First-principles data

According to HSE06, the point defect Se_{O} in alpha-quartz silica (space group P3_221, trigonal) (-1 charge state, S = 1/2, symmetry close to C1) (remark: this charge is never the stable one) has a net spin on all the O atoms of 0.27 electrons, a net spin on all the Se atoms of 0.23 electrons and a net spin on all the Si atoms of 0.50 electrons.